HZO (Pc, no. 7), silver replacing hafnium, polar orthorhombic phase, Hf and Zr in alternate (001) planes, charge -2, spin 1/2, about C1 symmetry, nucleus: Zr with 7 O at 2.05 to 2.24 Å, 3.44 Å from the atom with the most spin
functional: r²SCAN on HSE06 geometries
remark: not checked against measurements
⁹¹Zr quadrupole coupling constant C_Q: -18.9 MHz

Si-C scission in SiF3-CH2Cl by H3O⁺-mediated hydrolysis in water, modelling a low-k film before or after plasma exposure, plus 3 explicit H2O, etchant conc. 1 M, proceeding associatively
functional: ωB97M-V/C-PCM//B3LYP-D4
remark: this method missed its lab check; the change with temperature is unreliable; probably too high, as the hydronium must stay beside the bond
log10 of the per-bond transition state theory rate in s⁻¹ at 80 °C in 1 M etchant: -17.6
log10 of the per-bond transition state theory rate in s⁻¹ at 160 °C in 1 M etchant: -14.0

the reaction CH3CH(CH3)OH* → CH3CH(CH3)O* + H* on Mo(110) precovered with 10.7 F per nm², 1.12 nm² cell
functional: harmonic transition-state theory on rev-vdW-DF2
remark: this method missed its lab check on clean surfaces' barriers; the layer has a lower arrangement that the search missed; the barrier may be too high, as the path starts above the reactants' lowest state; any barrier to entering the layer is left out; may be too fast, as any rise to the separated fragments isn't counted
decadic logarithm of the reactive sticking coefficient at 300 °C in the absence of blocking by the layer: 0.0

tetragonal hafnium silicate (I4_1/amd, no. 141), lanthanum replacing hafnium adjacent to phosphorus replacing silicon, charge 0, atom: O with 1 P at 1.55 Å and 2 Hf at 2.20 to 2.30 Å, 1.5 Å from the defect
functional: HSE06 ΔSCF on r²SCAN geometries
remark: such values missed their lab check
O 1s core-level shift relative to the perfect crystal: 1.10 eV

o-hafnium oxide (Pca2_1, no. 29), titanium replacing hafnium adjacent to zirconium replacing hafnium, charge -2, spin 1, about C1 symmetry, nucleus: Hf with 7 O at 2.06 to 2.23 Å, 3.38 Å from the atom with the most spin
functional: HSE06
remark: hardly checked against measurements for such a metal; the electron may be partly the host's own; the isotropic part lacks core polarization
¹⁷⁷Hf principal hyperfine coupling constant (smallest in magnitude): 3.31 MHz
intermediate-magnitude principal value of the ¹⁷⁷Hf hyperfine tensor: 3.53 MHz
hafnium-177 hyperfine interaction tensor eigenvalue farthest from zero: 3.76 MHz

antipolar Pbca phase of Hf0.25Zr0.75O2 with La substituted on 6.25% of the cation sites and 1.56% of the O sites vacant for charge compensation, fully relaxed, single Zr23Hf7La2O63 SQS
functional: r2SCAN
remark: not checked against measurements
computed bandgap (counting any defect levels): 4.10 eV

S in place of one Si atom 3.4 Å below the Si/Ti-terminated TiSi(210) surface, axes b < c < a
functional: RPBE on rescaled rev-vdW-DF2 geometries
remark: the same calculation in rev-vdW-DF2 missed its lab check on pure metals
ΔE for host + H2S(g) → host with S replacing one Si + H2(g) + Si(s): 0.65 eV
segregation energy E_seg with respect to the same type of site at a depth of 5.0 Å (negative if this site is favoured): -0.08 eV

pristine (10-10) facet of β-phase Si3N4, surface N atom (bonded to 3 Si, and to Al of the adsorbate; level with the adsorbate-free surface's top heavy atom) beside reacted AlCl3 (split into AlCl (on N) and 2 × Cl (on Si)), surface coverage 0.76 nm⁻²
functional: r²SCAN+rVV10
remark: other products may be lower
length of the shortest nitrogen–silicon bond: 1.78 Å
N-Si bond length (max): 1.81 Å
nitrogen–aluminum bond distance to the adsorbate: 2.20 Å

α-Ga2O3 (R-3c), interstitial Ag, with the pure elements as reservoirs
functional: HSE06
remark: a lower state may be missing; not checked against measurements
formation energy with the Fermi level at midgap: 5.45 eV
most stable charge state with the Fermi level at midgap: 1 e
formation energy E_f of the defect with charge +3 for a Fermi level at the top of the valence band: -0.10 eV
formation energy E_f of the defect with charge +2 for a Fermi level at the top of the valence band: 1.28 eV
formation energy E_f of the defect with charge +1 for a Fermi level at the top of the valence band: 3.13 eV

monoclinic ZrO2 (P21/c), Ti on Zr's site next to a vacancy of O, charge 0, spin 1, on the O site with 3 Zr at a mean 2.09 Å, about C1 symmetry, nucleus: Ti with 6 O at 2.04 to 2.28 Å, part of the defect and with the most spin
functional: r²SCAN on HSE06 geometries
remark: not checked against measurements; the sign means little, as η is near 1
quadrupole coupling constant eQV_zz/h for titanium-47: 30.1 MHz

Cl_O in amorphous In-Ga-Zn-O (In:Ga:Zn = 1:3:2), O site, originally CN = 3 with r(O–Ga) = 1.84, 1.85 Å and r(O–Zn) = 1.99 Å
functional: HSE06
remark: a learned potential made the glass; not checked against measurements; one site in one model
Fermi level, counted upwards from the conduction band minimum, at which the ion takes two electrons and parts into a neutral O vacancy and a distant ion (charge +1): 0.13 eV

Ga-Zn-O in the amorphous phase (Ga:Zn at. ratio 1:1), O atom (bonded to 1 Ga and 3 Zn; 2.82 Å from the defect) at interstitial H (charge -1; as H on metal; nearest metals Zn at 1.6 Å, Zn at 2.0 Å, Zn at 3.2 Å, Ga at 3.2 Å and Zn at 3.5 Å)
functional: LAK on r²SCAN geometries
remark: such values missed their lab check; a learned potential made the glass; usually not the lowest form at this charge
nuclear quadrupole coupling constant C_Q of ¹⁷O: -3.74 MHz

B3 aluminum arsenide, aluminum vacancy defect, M_tot = 1 μ_B at q = -2, M_tot = 0 μ_B at q = -3
functional: HSE06
remark: such values missed their lab check
energy released on relaxing charge state -2 from the equilibrium geometry of charge state -3 to its own: 0.28 eV
Huang-Rhys parameter for charge state -2, from the relaxed geometry of charge state -3: 18
effective phonon frequency ħΩ for charge state -2 in the -2/-3 configuration coordinate diagram: 15 meV
energy released on relaxing charge state -3 from the equilibrium geometry of charge state -2 to its own: 0.36 eV
Huang-Rhys parameter for charge state -3, from the relaxed geometry of charge state -2: 22
effective phonon frequency ħΩ for charge state -3 in the -2/-3 configuration coordinate diagram: 15 meV

clean (100) facet of TiN, ordered monolayer of the carboxylic acid C19H38O2 (R-COOH → RCOO* + ½ H2, R = octadecyl), molecular coverage 4.48 nm⁻², 2 per periodic cell
functional: BEEF-vdW on rev-vdW-DF2 geometries
remark: this kind of calculation missed its lab check; such changes were mostly too negative
ΔΦ: 0.22 eV

amorphous In-Zn oxide (In:Zn = 5:1), O atom (bonded to 4 In; 3.90 Å from the defect) at an O vacancy (charge 0; the missing O was bonded to 3 In; nearest metals In at 1.7 Å, In at 1.8 Å, In at 2.1 Å, In at 3.5 Å and In at 3.8 Å)
functional: r2SCAN
remark: such values missed their lab check; a learned potential made the glass; it may ionize in a larger cell; the sign means little, as η is near 1
nuclear quadrupole coupling constant C_Q of ¹⁷O: -2.18 MHz
EFG asymmetry parameter η: 0.91

a free-standing (-111) film of 6 cation layers cut from monoclinic (P21/c) ZrO2, bare, doped with 2 Sm for Zr and 1 O vacancy per 44 Å² cell, dopants in the outermost cation layer
functional: r²SCAN+rVV10
remark: not checked against measurements
average bond-vector distortion on doping, cation layer 1 counted from the dopant side: 0.48 Å
average bond-vector distortion on doping, cation layer 2 counted from the dopant side: 0.08 Å
average bond-vector distortion on doping, cation layer 3 counted from the dopant side: 0.02 Å
average bond-vector distortion on doping, cation layer 4 counted from the dopant side: 0.01 Å
average bond-vector distortion on doping, cation layer 5 counted from the dopant side: 0.00 Å
average bond-vector distortion on doping, cation layer 6 counted from the dopant side: 0.01 Å